## orthorhombic intermetallic Mg11Ir4In9 (Cmmm, no. 65)
r2SCAN results
volume per atom: 19.9 Å³ per atom

## C14 Os2Tb
r2SCAN results
volume per atom: 17.9 Å³ per atom